Calculated properties

1. amorphous SiO2 with a methylated surface, used as a model of SiOCH, having 2.8 Si-CH3 and 1.4 OH per square nanometer, reaction EtOH → OEt* + H* (by O-H scission, opening one of the surface's Si-O bonds; EtOH = ethanol), 10 Pa gas pressure, 1.45 nm² cell: transition-state theory on r2SCAN+rVV10 (remark: this method missed its lab check on sticking probabilities; one patch of a glass that a learned potential made; the product can fall back, so it assumes a further step that takes 1 s; the slab may have a lower form) log10 of the net rate per site in s⁻¹, ignoring competing reactions (150 °C) -3.8, log10 of the net rate per site in s⁻¹, ignoring competing reactions (250 °C) -5.6, log10 of the net rate per site in s⁻¹, ignoring competing reactions (350 °C) -6.8, log10 of the net rate per site in s⁻¹, ignoring competing reactions (450 °C) -7.6
2. β-Si3N4(0001) slab carrying 6.0 OH and 6.0 NH surface groups per nm², reaction O-H* + HfCp2Cl2 → O-Hf(C5H5)2Cl* + HCl (HfCp2Cl2 = dichlorobis(cyclopentadienyl)hafnium), 10 Pa gas pressure, 1.50 nm² cell: transition-state theory on rev-vdW-DF2//r2SCAN+rVV10 (remark: this method missed its lab check on sticking probabilities; the saddle may be that of another motion; the slab has a lower form) log10 of the net rate per site in s⁻¹, ignoring competing reactions (150 °C) -3.9, log10 of the net rate per site in s⁻¹, ignoring competing reactions (250 °C) -3.3, log10 of the net rate per site in s⁻¹, ignoring competing reactions (350 °C) -3.0, log10 of the net rate per site in s⁻¹, ignoring competing reactions (450 °C) -2.7